Crystal & Space group & System & Theory & Result \\
\hline
TaNbAsP & Imm2 & (010) surface, 3.4 Å film & DFT (PBE) & mean NN distance 2.458 Å; distance between the top and bottom atomic planes of the slab 4.781 Å; minimum nearest-neighbour distance 2.416 Å \\
ordered BiSbSe$_{1.5}$Te$_{1.5}$ & C2/m & nanosheet, number of layers: 1 & PBE+D3(BJ) & mean NN distance 2.900 Å; z$_{max}$ − z$_{min}$ of the atomic positions 7.277 Å; lattice parameter a 4.187 Å; b 7.257 Å \\
(010)-oriented SnCu$_{2}$Ag surface & P2$_{1}$/m & 6.7 Å thick film & DFT (PBE) & mean NN distance 2.686 Å; distance between the top and bottom atomic planes of the slab 4.915 Å; minimum nearest-neighbour distance 2.574 Å \\
(11$\bar{2}$0)-oriented PdFe surface & R$\bar{3}$m & 8.2 Å thick film & DFT (PBE) & mean NN distance 2.560 Å; distance between the top and bottom atomic planes of the slab 6.827 Å; minimum nearest-neighbour distance 2.434 Å \\
(010)-oriented NbScY$_{2}$O$_{7}$ surface & Cm & 4.8 Å thick film & DFT (PBE) & mean NN distance 1.950 Å; distance between the top and bottom atomic planes of the slab 3.389 Å; minimum nearest-neighbour distance 1.813 Å \\
(100)-oriented AlSc$_{5}$N$_{6}$ surface & C2/m & 4.7 Å thick film & DFT (PBE) & mean NN distance 2.125 Å; distance between the top and bottom atomic planes of the slab 2.963 Å; minimum nearest-neighbour distance 2.085 Å \\
Sb$_{3}$GaSe$_{4}$Te$_{2}$ & Cm & nanosheet, number of layers: 1 & r2SCAN+D3(BJ) & mean NN distance 2.730 Å; z$_{max}$ − z$_{min}$ of the atomic positions 6.756 Å; lattice parameter a 4.014 Å; b 7.160 Å \\
(100)-oriented PdCo surface & Pmmn & 7.9 Å thick film & DFT (PBEsol) & mean NN distance 2.429 Å; distance between the top and bottom atomic planes of the slab 6.659 Å; minimum nearest-neighbour distance 2.353 Å \\
(10$\bar{1}$0)-oriented ordered CuIn$_{0.5}$Al$_{0.5}$O$_{2}$ surface & P$\bar{3}$m1 & 8.1 Å thick film & DFT (PBE) & mean NN distance 1.898 Å; distance between the top and bottom atomic planes of the slab 7.775 Å; minimum nearest-neighbour distance 1.837 Å \\
BaCuNiAs2 & I-4m2 & (100) surface, 8.4 Å film & DFT (PBE) & mean NN distance 2.548 Å; distance between the top and bottom atomic planes of the slab 6.840 Å; minimum nearest-neighbour distance 2.310 Å \\
Ga2TeSe & P-3m1 & sheet, 2 layers & PBE+D3(BJ) & mean NN distance 2.518 Å; z$_{max}$ − z$_{min}$ of the atomic positions 13.17 Å; mean layer spacing 8.371 Å \\
(100)-oriented TiGeSi surface & Fdd2 & 6.2 Å thick film & DFT (PBE) & mean NN distance 2.529 Å; distance between the top and bottom atomic planes of the slab 5.244 Å; minimum nearest-neighbour distance 2.483 Å \\
RuCuAl2 & P4/mmm & (110) surface, 10.7 Å film & DFT-LDA & mean NN distance 2.519 Å; distance between the top and bottom atomic planes of the slab 8.635 Å; minimum nearest-neighbour distance 2.476 Å \\
Sc4AlN5 & I4/mmm & (110) surface, 8.8 Å film & DFT (PBEsol) & mean NN distance 2.108 Å; distance between the top and bottom atomic planes of the slab 6.631 Å; minimum nearest-neighbour distance 1.985 Å \\
(010)-oriented NbTaO$_{5}$ surface & P2$_{1}$/m & 3.8 Å thick film & DFT (PBEsol) & mean NN distance 1.855 Å; distance between the top and bottom atomic planes of the slab 2.234 Å; minimum nearest-neighbour distance 1.808 Å \\
(110)-oriented double perovskite TaYBa$_{2}$O$_{6}$ surface & Fm$\bar{3}$m & 9.0 Å thick film & DFT (PBE) & mean NN distance 2.160 Å; distance between the top and bottom atomic planes of the slab 8.564 Å; minimum nearest-neighbour distance 1.872 Å \\